DFT results

1. methylated amorphous SiO2 as a model for SiOCH, with 2.8 Si–CH3 nm⁻² and 1.4 OH nm⁻², TiI4 adsorbed, 1.45 nm² cell: optB88-vdW//r²SCAN+rVV10 (remark: not checked against measurements; one patch of a glass that a learned potential made; the slab may have a lower form) ΔE_ads for the molecularly adsorbed state (negative = stable) -0.79 eV